{"compound": "Ge2As2Te5", "space_group": "No. 164", "method": "rVV10", "hole conductivity effective mass (directional harmonic mean) [m_e]": 0.126}
{"compound": "Ge3SiO8", "space_group": "Cmmm", "system": "+0.5% biaxial strain in the (001) plane", "method": "DFT-PBE", "hole conductivity effective mass (directional harmonic mean) [m_e]": 1.362, "strain energy [meV/atom]": 0.429, "direction-averaged in-plane stress σip (positive for tension) [GPa]": 1.751}
{"compound": "LaScSi2O7", "space_group": "No. 5", "system": "+2.4% equibiaxial strain in (010)", "method": "DFT-r2SCAN", "hole conductivity effective mass (directional harmonic mean) [m_e]": 2.364, "strain energy [meV/atom]": 10.98, "direction-averaged in-plane stress σip (positive for tension) [GPa]": 5.890}
{"compound": "Hf2SiN4", "space_group": "No. 122", "system": "-1.2% equibiaxial strain in (001)", "method": "DFT-PBE", "hole conductivity effective mass (directional harmonic mean) [m_e]": 0.985, "strain energy [meV/atom]": 4.076, "direction-averaged in-plane stress σip (positive for tension) [GPa]": -4.243}
{"compound": "Cs2AgSbCl6 double perovskite", "system": "(110) biaxial strain, ε∥ = +2%, ε⊥ = 0", "method": "DFT-PBEsol", "hole conductivity effective mass (directional harmonic mean) [m_e]": 0.388, "strain energy [meV/atom]": 4.252, "direction-averaged in-plane stress σip (positive for tension) [GPa]": 1.197}
{"compound": "Li2GaAlO4", "space_group": "C2221", "system": "+1% biaxial strain in the (001) plane", "method": "DFT-PBE", "hole conductivity effective mass (directional harmonic mean) [m_e]": 2.829, "strain energy [meV/atom]": 0.837, "direction-averaged in-plane stress σip (positive for tension) [GPa]": 1.451}
{"compound": "ordered Ga0.4Al0.6As", "space_group": "No. 160", "method": "DFT (LDA)", "hole conductivity effective mass (directional harmonic mean) [m_e]": 0.136}
{"compound": "Ba3Ti2SnO9", "space_group": "No. 65", "system": "+2.4% uniaxial deformation along [100]", "method": "DFT-PBE", "remark": "doubtful", "hole conductivity effective mass (directional harmonic mean) [m_e]": 1.271}